* TiCr5Se6 (P-31m): HSE06 (remark: doubtful) net magnetization 1.44 μ_B/atom
* rock salt ScSe, +2% biaxial strain in the (001) plane, other dimensions held: r2SCAN (remark: without LO-TO splitting) top zone-centre optical mode 240 cm⁻¹